Computed values

CuNiC (P-3m1) / r2SCAN meta-GGA (remark: the magnetic order is undecided) / maximum on-site magnetic moment 0.55 Bohr magnetons / μ0M 0.19 T / abs(P(EF)) 39 % / lowest energy among non-FM spin configurations, referenced to FM 1 meV per magnetic atom
In31GdO48 (P1) / r2SCAN meta-GGA (remark: the magnetic order is undecided) / magnetic moment per atom 0.09 μ_B/atom
AuBaSi (P213), (210)-oriented surface / r2SCAN meta-GGA / electron work function 3.02 eV
Bi2O5 (C2/c) / r²SCAN+rVV10 / magnetic moment per atom 0.00 μ_B/atom
Sn3Pt4Th6 (I4/mcm) / r2SCAN meta-GGA / mean atomic volume 26.1 A^3/atom
Sc4Al2O9 (P21/c) / r2SCAN meta-GGA / stabilization energy due to electron self-trapping 0.77 eV / self-trapped electron level depth 1.79 eV / Sc-site electron polaron level below the conduction band edge 1.79 eV
TeSeO4 (Ima2) / HSE06 hybrid DFT / computed minimum direct band gap 4.31 eV / computed band gap including spin-orbit coupling 4.04 eV
CaInGaO4 (Pnma) / HSE06 hybrid DFT / computed minimum direct band gap 4.00 eV